Q: What does r²SCAN give for ZnAlSbTe in R3m?
A: The volume is 29.1 Å³ per atom.